Calculated properties

ruthenium substituted for molybdenum at the (114)[1-10] symmetrical tilt grain boundary in C11b-structured MoSi<sub>2</sub>, Mo substitutional site, 2.1 Å off the boundary plane, 1 solute/0.81 nm²
functional: r2SCAN
remark: not checked against measurements
ΔE<sub>seg</sub> from a substitutional site in bulk MoSi<sub>2</sub> (negative = attractive): -0.60 eV